Calculated properties

r2SCAN + SOC run on Cs2W3O9(TeO3) [P63, No. 173] finished: r²SCAN bandgap including SOC = 2.98 eV
r2SCAN+U shifted to the HSE06 gap run on LiVPO4 [Cmcm] finished: na(589 nm) = 1.73, nb(589 nm) = 1.74, refractive index at 589 nm for light polarized along c = 1.78
r2SCAN+rVV10 run on HgBiAs [P3m1] finished: Re(ε) at 633 nm = -12, dielectric loss factor ε″ at 633 nm wavelength = 55
HSE06 run on Cs2BaIn2Br6 [C2/m] finished: calculated direct band gap = 3.25 eV, calculated band gap including spin-orbit coupling = 3.22 eV
r2SCAN+rVV10 run on Rb3PrEr2S6 [C2/m, No. 12] finished: Er–S nearest-neighbor distance = 2.74 Å, Pr–S nearest-neighbor distance = 2.86 Å, Rb–S nearest-neighbor distance = 3.25 Å
r²SCAN run on Y3Rh2Ge4 [C2/m, No. 12] finished: Re(ε) at 633 nm = 4.5, dielectric loss factor ε″ at 633 nm wavelength = 18
r²SCAN run on ordered Sr0.5Ca0.5Cu2Al [P-6m2, No. 187] finished: Sr 4d projected DOS at the Fermi level (states/eV per Sr atom) = 0.48, Ca 3d projected DOS at the Fermi level (states/eV per Ca atom) = 0.33, Cu 3d projected DOS at the Fermi level (states/eV per Cu atom) = 0.097, Al 3p projected DOS at the Fermi level (states/eV per Al atom) = 0.64
r²SCAN run on TiRhPtZn [F-43m] finished: Rh–Zn nearest-neighbor distance = 2.65 Å, Ti–Pt nearest-neighbor distance = 2.65 Å, Ti–Rh nearest-neighbor distance = 2.65 Å
r2SCAN shifted to the HSE06 gap run on La2MoO4(SeO3)2 [P-1] finished: direct absorption onset at α = 1 μm⁻¹ = 4.94 eV, calculated onset energy in excess of the band gap Eg = 0.35 eV, direct absorption onset at α = 10 μm⁻¹ = 5.48 eV, coefficient of direct absorption for 589 nm light = 0.00 per μm, limiting efficiency of a 0.5-micrometre-thick solar cell based on the direct absorption spectrum = 0.0 %
r²SCAN run on PdPt6Zn2 [C2/m, No. 12] finished: hyperbolic bandwidth = 0.00 eV, average interband dielectric loss factor ε″ over the 800–2500 nm band = 49
r2SCAN+rVV10 run on AgH2I3 [P-1, No. 2] finished: average volume per atom = 28.7 Å^3/atom
r2SCAN+rVV10 shifted to the HSE06 gap run on C2H4LiNaO5 [P-1, No. 2] finished: n(0) = 1.49, high-frequency dielectric constant = 2.23, refractive index n (λ = 589 nm) = 1.51, long-wavelength Δn = 0.186, optical birefringence at 589 nm = 0.195, Vd = 60
r²SCAN run on Zn3P2 [Ia-3, No. 206] finished: mean Zn Bader volume = 14.2 Å³, mean P Bader volume = 24.3 Å³
r²SCAN run on ScVGe [P4/nmm, No. 129] finished: on-site magnetic moment m_Sc = 0.24 μ_B, on-site magnetic moment m_V = 0.14 μ_B
r²SCAN run on FeCo4 [R-3m, No. 166] finished: Fe 3d projected DOS at the Fermi level (states/eV per Fe atom) = 0.37, Co 3d projected DOS at the Fermi level (states/eV per Co atom) = 0.68
GW (G0W0 from HSE06) run on ordered Mg0.25Hg0.75Se [P-43m, No. 215] finished: calculated band gap Eg = 1.06 eV